transfer of an H atom from adsorbed Mo((CH<sub>3</sub>)<sub>3</sub>CN)2(N(CH<sub>3</sub>)<sub>2</sub>)2 to the Mo(110) surface, giving Mo((CH<sub>3</sub>)<sub>3</sub>CN)2(CH<sub>3</sub>NCH<sub>2</sub>)(N(CH<sub>3</sub>)<sub>2</sub>)* + H*, with 14.3 Si atoms per nm² already adsorbed, in-plane cell area 1.75 nm² / rev-vdW-DF2 (remark: this method missed its lab check on clean surfaces' barriers) / transition-state level on the energy profile, with the gas-phase reactant as zero -0.43 eV
Si<sub>2</sub>Cl<sub>6</sub>* → 2 SiCl<sub>3</sub>* step on the Si-terminated Mo<sub>3</sub>Si(110) surface at a precoverage of 3.0 PF<sub>3</sub> per nm², in-plane cell area 1.35 nm² / r²SCAN+rVV10//rev-vdW-DF2 (remark: the same calculation in rev-vdW-DF2 missed its lab check on clean surfaces' barriers; the layer rearranges into a higher form than its reference, and a lower one may exist; any barrier to entering the layer is left out; only an estimate, as no saddle converged) / transition-state level on the energy profile, with the gas-phase reactant as zero 0.32 eV
reaction Ir(MeCp)(chd)* → Ir(cyclo[CH2CHCHCHCHCH])(MeCp)* + H* on Ir(211) precovered with 7.7 O per nm², 1.82 nm² cell, chd: 1,3-cyclohexadiene / rev-vdW-DF2 (remark: this method missed its lab check on clean surfaces' barriers; the barrier may be far too high, as the path may not begin at the reactant's lowest pose) / transition-state level on the energy profile, with the gas-phase reactant as zero -1.18 eV
surface reaction RuH<sub>2</sub>(PF<sub>3</sub>)<sub>4</sub>_ads → RuH(PF<sub>3</sub>)<sub>4</sub>_ads + H_ads on RuAl(110), Al/Ru termination / optB88-vdW//rev-vdW-DF2 (remark: the same calculation in rev-vdW-DF2 missed its lab check; an earlier saddle may be higher; further bonds break past the saddle; the top lies below the separated reactants or products) / transition-state level on the energy profile, with the gas-phase reactant as zero -1.33 eV
elementary step Al(CH<sub>3</sub>)<sub>2</sub>Cl* → Al(CH<sub>3</sub>)<sub>2</sub>* + Cl* on CoAl(110) (Al/Co termination, CH<sub>3</sub> precoverage 6.6 nm⁻²), in-plane cell area 0.91 nm² / RPBE//rev-vdW-DF2 (remark: the barrier may be too high, as the path starts above the reactants' lowest state; the saddle has no imaginary mode on a rigid slab; the layer rearranges into a higher form than its reference, and a lower one may exist; any barrier to entering the layer is left out) / transition-state level on the energy profile, with the gas-phase reactant as zero 2.05 eV
(CH3)2NNH2* dissociating to CH3N(CH2)NH2* + H* on Ru(0001) at 3.1 Me-amd/nm², 1.59 nm² cell, Me-amd: N,N'-dimethylacetamidinate / r²SCAN+rVV10//rev-vdW-DF2 (remark: the same calculation in rev-vdW-DF2 missed its lab check on clean surfaces' barriers; any barrier to entering the layer is left out) / transition-state level on the energy profile, with the gas-phase reactant as zero -0.06 eV
reaction Cu(dmap)2* → Cu(dmap)* + dmap* on Al-terminated θ-CuAl2(001) precovered with 5.5 C2H5 per nm², 1.83 nm² cell, dmap: 1-dimethylamino-2-propoxide / RPBE//rev-vdW-DF2 (remark: the surface itself rearranges; the layer rearranges into a higher form than its reference, and a lower one may exist; any barrier to entering the layer is left out) / transition-state level on the energy profile, with the gas-phase reactant as zero 3.55 eV
reaction H2O2* → 2 OH* on Rh(111) precovered with 1.3 hfac per nm², 1.57 nm² cell, hfac: hexafluoroacetylacetonate / RPBE//rev-vdW-DF2 (remark: any barrier to entering the layer is left out; the saddle is mainly another motion than the bond's breaking) / transition-state level on the energy profile, with the gas-phase reactant as zero -0.20 eV
MoI<sub>4</sub>* → MoI<sub>3</sub>* + I* on the Si-terminated tetragonal MoSi<sub>2</sub>(112) surface with 6.5 CH<sub>3</sub>/nm² preadsorbed, in-plane cell area 1.24 nm² / optB88-vdW//rev-vdW-DF2 (remark: the same calculation in rev-vdW-DF2 missed its lab check on clean surfaces' barriers; the layer has a lower arrangement that the search missed; the barrier may be far too high, as the path may not begin at the reactant's lowest pose; the surface itself rearranges; the layer rearranges into a higher form than its reference, and a lower one may exist; close to its periodic image, so may depend on the cell's size; may include a further rebuilding of the surface; getting through the layer probably has a higher barrier) / transition-state level on the energy profile, with the gas-phase reactant as zero 0.38 eV
Si<sub>2</sub>H<sub>6</sub>* → SiH<sub>3</sub>SiH<sub>2</sub>* + H* over RuSi(110) in the CsCl structure type, Ru/Si-terminated, carrying 6.2 CO/nm², in-plane cell area 0.97 nm² / rev-vdW-DF2 (remark: this method missed its lab check on clean surfaces' barriers; the saddle has no imaginary mode on a rigid slab; any barrier to entering the layer is left out) / transition-state level on the energy profile, with the gas-phase reactant as zero -0.52 eV
H elimination from adsorbed SiH<sub>3</sub>N(CH<sub>3</sub>)<sub>2</sub> to adsorbed SiH<sub>2</sub>N(CH<sub>3</sub>)<sub>2</sub> on Si-terminated CoSi<sub>2</sub>(111) carrying 3.4 EtCp/nm², in-plane cell area 1.49 nm² / RPBE//rev-vdW-DF2 (remark: the layer has a lower arrangement that the search missed; the barrier may be too high, as the path starts above the reactants' lowest state) / transition-state level on the energy profile, with the gas-phase reactant as zero 3.34 eV